First-principles data

HSE06 predicts that Si substituting for Ge in Cu2GeS3 [Imm2] (1 in 5) has a DOS near EF (about ±0.4 eV) of 0.010 states/eV per atom.